{"formula": "Ca2ZrPt3Si4", "sg": "P-4m2", "xc": "DFT-r2SCAN", "average volume per atom [Å³ per atom]": 18.5}
{"formula": "NdIr2B2", "sg": "Fddd", "xc": "DFT-r2SCAN", "density of states at the Fermi energy including spin-orbit interaction [per eV per atom]": 0.40}